Simulation summary

1. YAgSe2 (R3m): r2SCAN meta-GGA calculated electronic band gap 1.66 eV
2. Tl3AlF6 (Fm-3m): HSE06 hybrid DFT calculated electronic band gap 4.65 eV
3. Ca2YNbO6 (P2_1/c): HSE06 hybrid DFT calculated electronic band gap 5.04 eV
4. YAgS2 (P3m1): r2SCAN meta-GGA calculated electronic band gap 2.50 eV
5. LiZnSb (F-43m): HSE06 hybrid DFT calculated electronic band gap 1.38 eV